First-principles data

monoclinic K2Mn(SO4)F3 (P2_1/c) by r2SCAN+U => C44 11.7 GPa, C55 10.3 GPa, C66 12.6 GPa, C15 -2.4 GPa, C25 2.1 GPa, C35 2.4 GPa
monoclinic Ca2IrZn2 (C2/m) by r2SCAN => C44 27.6 GPa, C55 19.1 GPa, C66 23.6 GPa, C15 -5.3 GPa, C25 5.6 GPa, C35 -5.6 GPa
AgAlSi3O8 (P-1) by r2SCAN => C11 181 GPa, C12 57.9 GPa, C13 37.9 GPa, C22 160 GPa, C23 64.9 GPa, C33 102 GPa
Nd2Te5 (Cmcm) by r2SCAN+rVV10 => C11 99.6 GPa, C12 17.2 GPa, C13 61.0 GPa, C22 69.6 GPa, C23 17.8 GPa, C33 98.7 GPa